* K2Ti2O5·2H2O (C2/m): r²SCAN+rVV10 magnetic moment per atom 0.00 Bohr magnetons per atom